* amorphous InGaZnO4 generated with a cooling rate of 3 K/ps, O atom (bonded to 2 In and 1 Ga; 2.75 Å from the defect) at interstitial H (charge +1; as a hydroxyl; nearest metals Zn at 2.4 Å, Zn at 2.4 Å, In at 2.5 Å, Ga at 2.6 Å and Ga at 2.9 Å): HSE06 on r2SCAN geometries (remark: such values missed their lab check; a learned potential made the glass; includes a lasting rearrangement of the glass) ¹⁷O C_Q 5.12 MHz